Calculated properties

crystal & system & functional & result \\
\hline
manganese replacing aluminum at a Σ5 (310)[001] symmetrical tilt boundary in CsCl-structured RuAl & solute coverage of 1.18 nm⁻² & DFT (r2SCAN) & shortest manganese-aluminum distance 2.52 Å; shortest manganese-ruthenium distance 2.55 Å; Bader charge of the Mn solute 0.51 e; grain boundary expansion relative to the clean boundary, measured along the boundary normal 0.00 Å; m_Mn, magnetic moment of the Mn solute 3.67 Bohr magnetons \\
substitutional Mn on Al sites at the Σ5 (210)[001] STGB in L1₂ Al3Sc & solute coverage of 2.68 nm⁻² & DFT (r2SCAN) & shortest manganese-aluminum distance 2.47 Å; shortest manganese-scandium distance 3.05 Å; grain boundary expansion relative to the clean boundary, measured along the boundary normal -0.13 Å; m_Mn, magnetic moment of the Mn solute 3.28 Bohr magnetons \\
CsCl-type NiAl Σ3 (112)[1-10] symmetric tilt boundary with Mn replacing Ni & solute coverage of 4.98 nm⁻² & DFT (r2SCAN) & shortest manganese-aluminum distance 2.44 Å; shortest manganese-nickel distance 2.80 Å; Bader charge of the Mn solute -0.92 e; grain boundary expansion relative to the clean boundary, measured along the boundary normal 0.12 Å; m_Mn, magnetic moment of the Mn solute 2.99 Bohr magnetons \\